First-principles data

Task: estimate the PET-OMat-S (machine-learned potential) result for a gold-on-platinum substitution (AuPt) in PtMg$_{2}$SrSi (space group I4mm) (sublattice concentration 1/5).
Answer: energy of substitution 0.50 eV

Q: What does vdW-DF-cx give for a gallium-on-zinc substitution (GaZn) (site 3 of 3) in Zn$_{6}$Sr$_{5}$ (space group C2/m) (sublattice concentration 1/18) (remark: doubtful: it includes the strain energy of another functional's geometry)?
A: The energy of substitution is -0.56 eV.

Q: What does DFT-LDA give for an antimony-on-germanium substitution (SbGe) (site 1 of 3) in SrGe$_{2}$O$_{5}$ (space group P$\bar{1}$) (sublattice concentration 1/8) (remark: doubtful: it includes the strain energy of another functional's geometry)?
A: The energy of substitution is 2.12 eV.

Task: estimate the r²SCAN+rVV10 result for an indium-on-zinc substitution (InZn) (next to 3 Se and 1 Te) in Zn$_{3}$Se$_{2}$Te (space group C222) (sublattice concentration 1/12) (remark: doubtful: it includes the strain energy of another functional's geometry).
Answer: energy of substitution 1.41 eV

Task: estimate the r²SCAN+D4+SOC result for I substituting for S (site 3 of 3) in Cu3SbS4 (space group Pmn21) (1 in 16) (remark: doubtful: it includes the strain energy of another functional's geometry).
Answer: energy of substitution 0.78 eV

Task: estimate the SOGGA result for a sulfur-on-antimony substitution (SSb) in MnLiSb (space group P4/nmm) (sublattice concentration 1/8) (remark: doubtful: it includes the strain energy of another functional's geometry).
Answer: energy of substitution -1.03 eV

Task: estimate the r2SCAN meta-GGA result for a manganese-on-iron substitution (MnFe) in Pt$_{3}$Fe (space group P4/mmm) (sublattice concentration 1/8).
Answer: energy of substitution -0.89 eV

Task: estimate the PET-OMat-S (machine-learned potential) result for a beryllium-on-lithium substitution (BeLi) in LiNbO3-type lithium metatantalate (sublattice concentration 1/8).
Answer: energy of substitution 0.53 eV

Q: What does r2SCAN meta-GGA give for an iodine-on-tellurium substitution (ITe) in AgLaSeTe (space group P2$_{1}$/c) (sublattice concentration 1/8)?
A: The energy of substitution is 0.67 eV.

Q: What does r2SCAN meta-GGA give for Sr substituting for Ca in CaNiAsN (space group P4/nmm) (1 in 8)?
A: The energy of substitution is 0.23 eV.

Task: estimate the DFT-LDA result for a mercury-on-copper substitution (HgCu) (site 1 of 2) in enargite-type copper(I) tetrathiophosphate (sublattice concentration 1/12) (remark: doubtful: it includes the strain energy of another functional's geometry).
Answer: energy of substitution 1.91 eV

Q: What does HSE06 hybrid DFT give for Cl substituting for Te in Cu2ZnGeTe4 (space group I-4) (1 in 16) (remark: doubtful: it includes the strain energy of another functional's geometry)?
A: The energy of substitution is 0.24 eV.

Task: estimate the OFR2 result for a ruthenium-on-zirconium substitution (RuZr) in AlB2-type zirconium boride (sublattice concentration 1/8).
Answer: energy of substitution 4.07 eV

Q: What does SCAN+rVV10 give for a platinum-on-germanium substitution (PtGe) in Hf$_{2}$Ge (space group I4/mcm) (sublattice concentration 1/8) (remark: doubtful: it includes the strain energy of another functional's geometry)?
A: The energy of substitution is -0.12 eV.

Task: estimate the DFT (PBEsol) result for a selenium-on-phosphorus substitution (SeP) (5-fold site) in ZnNi$_{4}$Ca$_{2}$P$_{3}$ (space group C222) (sublattice concentration 1/9).
Answer: energy of substitution 0.29 eV

Task: estimate the r2SCAN meta-GGA result for a lead-on-indium substitution (PbIn) (site 1 of 2) in GaIn$_{4}$ScN$_{6}$ (space group P3) (sublattice concentration 1/12).
Answer: energy of substitution 2.29 eV